At the r2SCAN on r2SCAN+rVV10 geometries level, a surface Cl atom (bonded to Si of the adsorbate; 3.0 Å above the adsorbate-free surface's top heavy atom) beside reacted Si2H6 (split into SiH3 (on Si) and ClH3Si (with Cl from the slab, with no bond to the surface)) on Cl/Si(111) (1 ML, one Cl on each top Si) (adsorbed at an areal density of 0.87/nm²) (remark: other products may be lower) shows a Q_Bader of Cl (ground state) of -0.76 e and a q_Bader(Cl) with the core hole (hole charge included) of 0.04 e.

According to r2SCAN on r2SCAN+rVV10 geometries, a Cl atom (in Cl3Si; bonded to Si, and to Ti of the surface; Cl-Si 2.11 Å, Cl-surface Ti 2.67 Å) of the adsorbed product of the step Si2Cl6 → SiCl3* + SiCl3* (SiCl3 = trichlorosilyl) on bare rutile TiO2(110) (coverage 0.87 per nm²) (remark: the product may have lower forms) has a Q_Bader of Cl (ground state) of -0.72 e, a q_Bader(Cl) with the core hole (hole charge included) of 0.00 e and an adsorbate's uptake of Bader electrons in response to core ionisation (overstates the charge transfer) of 0.16.